First-principles data

At the DFT (PBEsol) level, SnPbSSe (P21/m, monoclinic) shows a frequency of the lowest Γ-point optical mode (negative values denote imaginary frequencies) of 42.00 1/cm.

At the MACE-MPA-0 (machine-learned potential) level, a neutral missing phosphorus atom (9-fold site) in Cr6MgP4 (P-6m2, hexagonal) (33-atom host supercell, chemical potentials taken from the elemental phases) shows a ΔEf of 2.94 eV.

At the DFT (PBEsol) level, GaIn2As2Sb(1 0 0) surface (I-4m2, tetragonal) (10.7 Å thick layer) shows an electron affinity (EA) of 4.19 eV.

According to DFT (PBEsol), a lead-for-indium substitution in AlGaInN3 (P63mc, hexagonal) (1 of 8 replaced) has a calculated largest spacing between adjacent energy levels near the Fermi level of 0.458 eV and a calculated highest occupied to lowest unoccupied eigenvalue gap of 0.000 eV.